With SCAN, we obtain for monoclinic TeAsI (space group C2/m) (remark: doubtful: it includes the strain energy of another functional's geometry) an energy relative to the P3m1 structure of -0.28 meV/atom. With SCAN, we obtain for PbHgSe2 (space group Pnma) (remark: doubtful: it includes the strain energy of another functional's geometry) an energy relative to the P3m1 structure of -6.21 meV/atom. With SCAN, we obtain for hexagonal ordered Si$_{0.5}$Sn$_{0.5}$ (space group P6$_{3}$mc) (remark: doubtful: it includes the strain energy of another functional's geometry) an energy relative to the P3m1 structure of 18.29 meV/atom. Calculations on orthorhombic HfTaZr (space group Imma) with vdW-DF3-opt2 (remark: doubtful: it includes the strain energy of another functional's geometry) yield an energy relative to the P3m1 structure of 143.3 meV/atom. Calculations on 15R-ZnS (space group R3m) with LAK (remark: doubtful: it includes the strain energy of another functional's geometry) yield an energy relative to the P3m1 structure of 0.94 meV/atom. With SevenNet-l3i5 (machine-learned potential), we obtain for rock-salt CdS (space group Fm$\bar{3}$m) an energy relative to the P3m1 structure of 135.9 meV/atom. Calculations on tetragonal Ta$_{2}$CN (space group P4/mmm) with MACE-MPA-0 (machine-learned potential) yield an energy relative to the P3m1 structure of -327.3 meV/atom. With vdW-DF3-opt2, we obtain for B4 MgS (wurtzite starting geometry) an energy relative to the P3m1 structure of -5.43 meV/atom.